crystal; theory; shortest bond from adsorbate C to surface Co [Å]; longest C-H bond length within the adsorbate [Å]; C-C bond length within the adsorbate [Å]
CH₂CHCH₂* on Co(0001); rev-vdW-DF2; 1.97; 1.13; 1.45